Simulation summary

## Pu3PaRb4S8 (No. 166)
r²SCAN+rVV10 results
magnitude of the spin contribution to the protactinium magnetic moment in the presence of SOC: 0.93 Bohr magnetons
magnitude of the spin contribution to the plutonium magnetic moment in the presence of SOC: 4.73 Bohr magnetons
total spin moment M_spin with spin–orbit coupling (SOC): 16.46 μB per formula unit